Simulation summary

## orthorhombic EuGe₂Si₄C₈ (Imm2)
PBE+U results
net magnetic moment: 0.5 μB per atom

## cubic MnGa (P2₁3)
DFT (PBE) results
net magnetic moment: 1.1 μB per atom